| compound | symmetry | case | functional | remark | result |
|---|---|---|---|---|---|
| AgCu | #166 | substitutional iridium on the copper site, 1 out of 16 | PET-OMat-S (machine-learned potential) | - | substitution energy E_sub 0.59 eV |
| Rb4SSe | #166 | substitutional barium on the rubidium site (10-fold site), 1 out of 16 | HSE06 | doubtful: the k-mesh, or the interpolation on it, may be too coarse | theoretical max. energy gap near E_F 2.121 eV |
| MnMoV2 | #123 | neutral vanadium antisite on the manganese site, 32-atom simulation cell, with respect to the elemental phases | PBEsol | - | formation energy E_f 0.26 eV |
| GeO4Si | #65 | (010)-oriented surface, 9.2-Å-thick slab | SevenNet-l3i5 (machine-learned potential) | - | E_surf 1.15 J m-2 |
| In2Rh | - | (10-10)-oriented film, ≈13 Å thick, In → Ga substitution at the outermost In sites | r2SCAN | - | work function 4.49 eV |
| HfB12 (hafnium dodecaboride) | #225 | substitutional carbon on the boron site, 2.08% C doping | r2SCAN | - | density of states N(E) averaged over approximately E_F ± 0.4 eV 0.091 states/eV per atom |
| Cu2Pt3 | #164 | substitutional lithium on the copper site, 1 out of 14 | r2SCAN | - | substitution energy E_sub -0.96 eV |
| AlTa3 | - | (010)-oriented film, thickness: approx. 10 Å, indexing: ordered cell, substitution: Si for outermost Al | r2SCAN | - | work function 4.32 eV |
| GeLaPPd | #129 | (100)-oriented surface, 8.3-Å-thick slab | HSE12s | - | theoretical E_g 0.00 eV |
| Co5Ni2 | #12 | (001)-oriented surface, 16.2-Å-thick slab | r2SCAN | - | work function 4.23 eV |
| AgAuCu4Y6 | #139 | - | PBEsol | - | compression modulus 81 GPa |
| Pb5Se7Sn2 | #12 | - | AM05 | - | theoretical energy gap between occupied and unoccupied states 0.017 eV |
| N6VW5 | #187 | - | r2SCAN+SOC | - | density of states N(E) averaged over approximately E_F ± 0.4 eV 0.494 states/eV per atom |
| AgPdZr | #194 | (10-10)-oriented surface, 12.3-Å-thick slab | HSE06 | - | density of states N(E) averaged over approximately E_F ± 0.2 eV 0.607 states/eV per atom |
| TiW4 | I4/m | - | PET-MAD-S 1.6 (machine-learned potential) | - | wavenumber of the lowest-lying optical phonon at the Brillouin zone centre (negative if imaginary) 137.7 cm-1 |
| NbTaW4 | #2 | - | N12 | - | density of states N(E) averaged over approximately E_F ± 0.4 eV 0.469 states/eV per atom |
| Hf2MoSi2Ti | #11 | - | TASK | - | density of states N(E) averaged over approximately E_F ± 0.4 eV 0.544 states/eV per atom |
| BaIn2Sb | #99 | substitutional germanium on the indium site, 1 out of 16 | HSE06 | - | substitution energy E_sub 0.83 eV |
| Ir3Ru3V2 | #187 | - | r2SCAN | - | density of states N(E) averaged over approximately E_F ± 0.4 eV 1.013 states/eV per atom |
| monoclinic ZrO2 | P21/c | Ru substituting for Zr, 12.5% Ru | BLYP | - | total spin moment m_s of the cell 2 Bohr magnetons; largest atomic spin magnetic moment 1.400 Bohr magnetons |
| Cr2Rh3Zn | #123 | (101)-oriented surface, 5.7-Å-thick slab | r2SCAN | - | magnetic moment 1.09 μB/atom |
| Co4IrZr | #216 | substitutional nickel on the cobalt site, 1 out of 16 | PBEsol | - | substitution energy E_sub -0.07 eV |
| MgNY3 | #221 | - | r2SCAN | - | length of lattice vector a 4.880 Å |
| IrCo2Al | P4/mmm | - | r2SCAN+rVV10 | - | density of states N(E) averaged over approximately E_F ± 0.2 eV 1.098 states/eV per atom; average v_F 2.763 10⁵ m/s |